DFT results

crystal, space group, theory, result
Ca2Pd5Sn, I4mm, DFT (r2SCAN), interband ε_2 at 0.5 eV 45; interband ε_2 at 0.75 eV 65; interband ε_2 at 1 eV 45; interband ε_2 at 1.25 eV 28; interband ε_2 at 1.5 eV 30; interband ε_2 at 2 eV 16
Sc2Ru5GeB2, P4/mbm, DFT (r2SCAN), interband ε_2 at 3 eV 18; interband ε_2 at 5 eV 13